## hexagonal Ti4C2AsP in P-6m2
DFT-PBEsol results
bulk resistivity at room temperature: 40 μΩ-cm

## hexagonal Hf4AuSnN2 in P-6m2
DFT (r2SCAN) results
bulk resistivity at room temperature: 47 μΩ-cm

## cubic MgRuRhSi in F-43m
DFT (r2SCAN) results
bulk resistivity at room temperature: 3 μΩ-cm

## tetragonal WNi2Ag in P4/mmm
DFT-PBEsol results
bulk resistivity at room temperature: 10 μΩ-cm